Formula  System  Method  Remark  Log10 of an upper bound on the rate constant in s⁻¹ (300 °C, in 100 Pa of N2)
gas-phase reaction WF4 → WF3 + F  -  a collision-limit estimate on CCSD(T)//PBE0-D3(BJ) with Lindemann falloff  not checked against measurements; the products need a change of spin  -30.7
gas-phase reaction NbF5 → NbF4 + F  -  a collision-limit estimate on r²SCAN-D4//PBE0-D3(BJ) with Lindemann falloff  not checked against measurements  -30.9
gas-phase reaction C2H6 → C2H5 + H  -  a collision-limit estimate on CCSD(T)//PBE0-D3(BJ) with Lindemann falloff  not checked against measurements  -20.9
gas-phase reaction SiH4 → SiH3 + H  -  a collision-limit estimate on ωB97M-V//PBE0-D3(BJ) with Lindemann falloff  not checked against measurements  -21.5
gas-phase reaction Al(CH3CH(CH2)CH3)2Cl → Al(CH3CH(CH2)CH3)Cl + CH3CH(CH2)CH3  -  a collision-limit estimate on PBE0-D3(BJ) with Lindemann falloff  not checked against measurements  -7.9
the gas-phase reaction Zn(C2H5)(acac) → Zn(acac) + C2H5  acac: acetylacetonate  a collision-limit estimate on r²SCAN-D4//PBE0-D3(BJ) with Lindemann falloff  not checked against measurements  -4.3
gas-phase reaction Ni(Me-amd)2 → Ni(Me-amd) + Me-amd  Me-amd: N,N'-dimethylacetamidinate  a collision-limit estimate on PBE0-D3(BJ) with Lindemann falloff  not checked against measurements  -10.3
gas-phase reaction CH3NH2 → CH2NH2 + H  -  a collision-limit estimate on PBE0-D3(BJ) with Lindemann falloff  not checked against measurements  -18.0
the gas-phase reaction Al(CH3CH(CH3)O)I2 → AlI2 + CH3CH(CH3)O  -  a collision-limit estimate on CCSD(T)//PBE0-D3(BJ) with Lindemann falloff  not checked against measurements  -23.7
gas-phase reaction SiI2(CH3)2 → SiI(CH3)2 + I  -  a collision-limit estimate on CCSD(T)//PBE0-D3(BJ) with Lindemann falloff  not checked against measurements  -11.7
the gas-phase reaction Ru(C6H6)(chd) → Ru(chd) + C6H6  chd: 1,3-cyclohexadiene  a collision-limit estimate on PBE0-D3(BJ) with Lindemann falloff  not checked against measurements  -8.3
gas-phase reaction CH3CH2CH3 → C2H5 + CH3  -  a collision-limit estimate on r²SCAN-D4//PBE0-D3(BJ) with Lindemann falloff  not checked against measurements  -11.2